First-principles data

At the rev-vdW-DF2//r2SCAN+rVV10 level, the reaction Hf* + 4 F* + 4 HBr(g) → Hf vacancy + HfBr4(g) + 4 HF(g) at a top Hf atom (originally bonded to 5 F and 1 O) on amorphous HfO2 with 6.7×10¹⁴ F atoms/cm² (1.19 nm² supercell) (remark: r2SCAN+rVV10 missed its lab check on which materials etch; one patch of a glass that a learned potential made; the surface is metastable, as it has a lower form) shows an overall reaction energy per atom removed of 4.28 eV. At the r2SCAN+rVV10 level, the reaction Al* + 3 F* + 2 SiCl4(g) → Al vacancy + AlFCl2(g) + 2 SiFCl3(g) at a top Al atom (originally bonded to 3 O and 3 F) on (0001) surface of fluorinated α-Al2O3, 15.3 F atoms/nm² (1.37 nm² supercell) (remark: this method missed its lab check on which materials etch) shows an overall reaction energy per atom removed of 4.21 eV. According to r2SCAN+rVV10, the reaction Zr* + 4 F* + 2 H2(g) → Zr vacancy + ZrH2F2(g) + 2 HF(g) at a top Zr atom (originally bonded to already come out onto the surface, 6.4 Å from its site, and has 6 F) on fluorinated monoclinic ZrO2(-111) surface at a F coverage of 18.0 nm⁻² (for a reconstructed variant of the surface, lateral cell area 1.33 nm²) (remark: this method missed its lab check on which materials etch; the surface has many rebuilt forms, and lower ones may exist; the surface is metastable, as it has a lower form) has an overall reaction energy per atom removed of 7.16 eV. According to rev-vdW-DF2//r2SCAN+rVV10, the reaction Al* + 3 F* + 2 H2(g) → Al vacancy + AlH2F(g) + 2 HF(g) at a top Al atom (originally bonded to 4 F and 2 O) on AlOF in the amorphous phase (for a reconstructed variant of the surface, lateral cell area 1.39 nm²) (remark: r2SCAN+rVV10 missed its lab check on which materials etch; one site of one small amorphous model) has an overall reaction energy per atom removed of 7.95 eV. At the r2SCAN+rVV10 level, the reaction Al* + 3 F* + 3 Ga(NMe2)3(g) → Al vacancy + Al(NMe2)3(g) + 3 GaF(NMe2)2(g) at a top Al atom (originally bonded to 5 F) on five-coordinate site of α-AlF3(01-12) (1.92 nm² supercell) (remark: this method missed its lab check on which materials etch) shows an overall reaction energy per atom removed of 6.67 eV. At the ωB97M-V//r2SCAN+rVV10 level, the etch reaction PbF2(s) + Hacac(g) → PbF(acac)(g) + HF(g) of PbF2 in its bulk form in Fm-3m (remark: only r2SCAN+rVV10 has a lab check's verdict) shows an overall reaction energy per atom removed of 2.10 eV. According to RPBE//r2SCAN+rVV10, the reaction Zn* + 2 F* + N2H4(g) → Zn vacancy + ZnF2(N2H4)(g) at a top Zn atom (originally bonded to 4 F and 1 O) on fluorinated hexagonal wurtzite (P6_3mc) ZnO(10-10) with 11.9 F/nm² (1.34 nm² supercell) (remark: not checked against measurements; the surface is metastable, as it has a lower form) has an overall reaction energy per atom removed of 0.71 eV. At the RPBE//r2SCAN+rVV10 level, the reaction Hf* + 4 F* + H2(g) → Hf vacancy + HfHF3(g) + HF(g) at a top Hf atom (originally bonded to 6 F) on HfF4 in the amorphous phase (1.39 nm² supercell) (remark: r2SCAN+rVV10 missed its lab check on which materials etch; one site of one small amorphous model) shows an overall reaction energy per atom removed of 2.70 eV. According to rev-vdW-DF2//r2SCAN+rVV10, the reaction La* + 3 F* + iPrOH(g) → La vacancy + LaF2(OiPr)(g) + HF(g) at a top La atom (originally bonded to 9 F) on LaF3(0001) (1.33 nm² cell) (remark: r2SCAN+rVV10 missed its lab check on which materials etch) has an overall reaction energy per atom removed of 5.92 eV. At the ωB97M-V//r2SCAN+rVV10 level, the reaction Hf* + 4 F* + 4 Al(CH3)3(g) → Hf vacancy + Hf(CH3)4(g) + 4 AlF(CH3)2(g) at a top Hf atom (originally bonded to 6 F) on HfF4(100) (1.52 nm² cell) (remark: r2SCAN+rVV10 missed its lab check on which materials etch) shows an overall reaction energy per atom removed of 4.80 eV. At the RPBE//r2SCAN+rVV10 level, the reaction Ni* + 2 Cl* + TMEDA(g) → Ni vacancy + NiCl2(TMEDA)(g) (TMEDA = tetramethylethylenediamine) at a top Ni atom (originally bonded to 5 Cl) on NiCl2(10-14) (1.44 nm² supercell) (remark: not checked against measurements) shows an overall reaction energy per atom removed of 0.11 eV. According to ωB97M-V//r2SCAN+rVV10, the reaction Ga* + 3 F* + SiI4(g) → Ga vacancy + GaF2I(g) + SiFI3(g) at a top Ga atom (originally bonded to 3 F and 2 O) on fluorinated β-Ga2O3(010), with 11.6 F per nm² (1.37 nm² cell) (remark: r2SCAN+rVV10 missed its lab check on which materials etch; the surface is metastable, as it has a lower form) has an overall reaction energy per atom removed of 3.69 eV. At the RPBE//r2SCAN+rVV10 level, the reaction Ga* + 3 F* + 3 SiCl4(g) → Ga vacancy + GaCl3(g) + 3 SiFCl3(g) at a top Ga atom (originally bonded to 6 F) on GaF3(01-12) surface at a six-coordinate site (2.01 nm² supercell) (remark: r2SCAN+rVV10 missed its lab check on which materials etch) shows an overall reaction energy per atom removed of -0.41 eV. According to HSE06-D3(BJ)//r2SCAN+rVV10, the etch reaction 1/2 In2O3(s) + 3 CH3OH(g) → In(OCH3)3(g) + 1.5 H2O(g) of In2O3 in its bulk form in Ia-3 (remark: only r2SCAN+rVV10 has a lab check's verdict) has an overall reaction energy per atom removed of 2.81 eV. According to ωB97M-V//r2SCAN+rVV10, the reaction Sn* + 4 F* + 3 CH3SH(g) → Sn vacancy + SnF(SCH3)3(g) + 3 HF(g) at a top Sn atom (originally bonded to 6 F) on SnF4(001) (1.65 nm² supercell) (remark: r2SCAN+rVV10 missed its lab check on which materials etch) has an overall reaction energy per atom removed of 3.68 eV.